First-principles data

- SnPt4Ba2Ge3 (space group P-4m2): r²SCAN atomic volume 21.7 Å³/atom
- MnMgSe2 (space group P4/mmm): r²SCAN atomic volume 20.2 Å³/atom
- KSeBr3 (space group P21/m): r2SCAN+rVV10 atomic volume 31.7 Å³/atom
- Pd17Ca2 (space group R-3m): r²SCAN atomic volume 16.8 Å³/atom